Compound, Space group, Case, Functional, Remark, Isotropic ⁹¹Zr hyperfine coupling a [MHz]
monoclinic ZrO2, #14, "defect pair of substitutional Mg on the Zr site and substitutional Y on the Zr site, charge 0, spin 1/2, about C1 symmetry, nucleus: Zr with 7 O at 2.11 to 2.28 Å, 3.12 Å from the atom with the most spin", HSE, the isotropic part is numerically unsure by about 3 MHz; the isotropic part lacks core polarization, 3.05